Calculated properties

C$_{15}$H$_{13}$F$_2$NO$_4$ (space group P-1) by r2SCAN + spin-orbit coupling → spin-orbit-induced spin splitting in the valence band 0.00 meV, α (VB spin splitting) 0.00 eV Å, spin splitting of the conduction band 0.00 meV, linear spin-splitting coefficient of the conduction band 0.00 eV Å
RbCa2Nb3O10 (space group P4/mmm) by r2SCAN + spin-orbit coupling → spin-orbit-induced spin splitting in the valence band 0.00 meV, α (VB spin splitting) 0.00 eV Å, spin splitting of the conduction band 0.00 meV, linear spin-splitting coefficient of the conduction band 0.00 eV Å